Computed values

[HSE06] ZrNbSe4 (P2/m): DOS near EF (about ±0.4 eV) = 0.355 states/eV per atom
[MACE-MPA-0 (machine-learned potential)] LaPdNi4 (Cmmm): V/N = 15.4 Å3/atom